{"formula": "orthorhombic Ti3Zn2B5", "sg": "Cmcm, no. 63", "xc": "PBE", "ρ_calc [g/cm³]": 5.35, "energy above the convex hull of competing phases [meV per atom]": 46, "cohesive energy Ec [eV per atom]": 5.72, "Fermi-level density of states [per eV per atom]": 0.27}
{"formula": "rhombohedral KFe2(PO4)2", "sg": "R-3, no. 148", "xc": "r2SCAN", "net spin moment [μB per atom]": 0.00}
{"formula": "Ba2Sb3", "sg": "Fmmm", "xc": "PBE", "net spin moment [μB per atom]": 0.00}
{"formula": "tetragonal Bi2O3", "sg": "P42/mnm, no. 136", "xc": "r2SCAN+rVV10", "net spin moment [μB per atom]": 0.00}